Simulation summary

Task: estimate the the RPA on a second structure type (on r²SCAN's orbitals) result for rhombohedral NbScN₂ in R3̄m, No. 166.
Answer: relative energy of the chalcopyrite polymorph in the random-phase approximation 459 meV atom⁻¹ and magnitude of the RPA energy difference from the chalcopyrite phase 459 meV atom⁻¹